When the reaction Si-O + H2 → Si-H + H-O of one molecule with one Si-O bond in non-crystalline La₂Si₂O₇ (for cleavage of one typical Si–O bond of length 1.61 Å, Si center bound to 4 O, departing O bound to 1 Si and 2 La, angles at O of 95° and 139° to the bond) is calculated with PBE0-D3(BJ) on r2SCAN+rVV10 geometries (remark: barely checked against measurements; a learned potential made the glass; other bonds change too; probably about 0.2 eV too low, to judge by coupled cluster on molecules; the search is unsure in glasses with a metal; includes the molecule's move from another atom, where it may react more easily; the attacked bond doesn't fully break), the activation energy Ea from the lowest-energy pre-reaction state at the bond is 2.22 eV.

When the reaction F* + H* → HF(g) (recombinative desorption) at neighbouring atoms of two dimers in one row (Ge-F and Sn-H) on otherwise H-covered Ge(001)-2×1 (2.56 nm² cell) is calculated with r2SCAN+rVV10 (remark: this method missed its lab check on barriers), the ΔE‡ is 1.58 eV, the energy barrier of the reverse surface reaction, from adsorbed products is 0.32 eV and the overall energy barrier including desorption (largest rise from any state to a later one) is 1.62 eV.

We ran RPBE//r2SCAN+rVV10 on the reaction Ge-O-H* + ZrCl4 → Ge-O-ZrCl3* + HCl (next cycle's ligand exchange; following O-H* + GeCl4 → O-GeCl3* + HCl and then O-GeCl3* + H2O → O-GeCl2(OH)* + HCl and then O-GeCl2(OH)* + H2O → O-GeCl(OH)2* + HCl and then O-GeCl(OH)2* + H2O → O-Ge(OH)3* + HCl; the grafted Ge is bonded to one O of the surface) on SiO₂(101) (α-cristobalite, 4.9 single silanols/nm²) (computational cell spanning 1.63 nm^2) (remark: r2SCAN+rVV10 missed its lab check on barriers; a lower path may exist) and found that its activation energy Ea measured from the adsorbed state is 0.74 eV, its ETS relative to the separated reactants is 0.69 eV, its reverse energy barrier from the product state before desorption is 0.27 eV and its overall energy barrier including desorption (largest rise from any state to a subsequent one) is 0.74 eV.

We ran r2SCAN+rVV10 on the reaction Mg-O + HF → Mg-F + H-O of one molecule with one Mg-O bond in non-crystalline MgAl₂O₄ (one scissile bond of 1.96 Å picked for a low-energy TS, attacked Mg centre bearing 5 O, departing O bearing 2 Al and 1 Mg at 109° and 133° to the scissile bond) (remark: barely checked against measurements; a learned potential made the glass; other bonds change too; probably about 0.2 eV too low, to judge by coupled cluster on molecules; the search is unsure in glasses with a metal; includes the molecule's move from another atom, where it may react more easily; the attacked bond doesn't fully break) and found that its activation energy Ea from the lowest-energy pre-reaction state at the bond is 0.25 eV.

We ran RPBE//r2SCAN+rVV10 on the reaction H* + H* → H2(g) (recombinative desorption) at two top atoms that face each other across a trough (In-H and P-H) on otherwise uncovered (110) surface of InP (1.47 nm² simulation cell) (remark: r2SCAN+rVV10 missed its lab check on barriers) and found that its ΔE‡ is 0.66 eV and its energy barrier of the reverse surface reaction, from adsorbed products is 0.92 eV.

We ran r2SCAN+rVV10 on the ligand transfer F* + B(CH3)3 → CH3* + BF(CH3)2, which hands CH3 to a top Hf atom (originally bonded to 6 F) on non-crystalline HfF₄ (in-plane supercell area: 1.39 nm2) (remark: this method missed its lab check on barriers; a lower path may exist; one site of one small amorphous model) and found that its Ea from the adsorbed state is 0.56 eV, its TS energy relative to separated reactants is 0.12 eV, its transition-state energy relative to the adsorbed products is 0.11 eV and its overall barrier including desorption (largest rise from any state to a later one) is 1.20 eV.

We ran r2SCAN+rVV10 on the etch step H(g) → H (on the site's own Ge), with the surface's Ge-Ge parted (the first reaction of H• near the Ge-Ge back bond of (*Ge)(*GeF)GeF2; once the site has reacted with 1 F2) on Ge(110) with one F on each top Ge atom (in-plane supercell area: 1.36 nm2) (remark: this method missed its lab check on barriers; another bond may react more easily; no saddle was found; semilocal DFT tends to lower or remove radicals' barriers) and found that its ETS − EIS is 0.00 eV.

We ran ωB97M-V//r2SCAN+rVV10 on the reaction PH2C(CH3)3(g) → PHC(CH3)3* + H* (dissociative adsorption; PHC(CH3)3 goes to the Ga atom and H to the Sb atom) at two bonded surface atoms (bare Ga and bare Sb) on adsorbate-free GaSb(110) (1.58 nm² simulation cell) (remark: r2SCAN+rVV10 missed its lab check on barriers) and found that its Ea from the adsorbed state is 1.84 eV, its transition state energy with respect to the isolated reactants is 0.63 eV and its activation energy for the back reaction is 0.96 eV.